Computed values

Formula; Theory; Remark; Transition-state energy relative to the adsorbed reactant [eV]
the reaction Mo((CH3)3CN)(N(CH3)2)* → Mo((CH3)3CN)* + N(CH3)2* on Mo(111); rev-vdW-DF2; this method missed its lab check; 0.78
reaction RuCp(CO)* → Ru(CO)* + (Cp)* on Ru(10-15); rev-vdW-DF2; this method missed its lab check; 0.77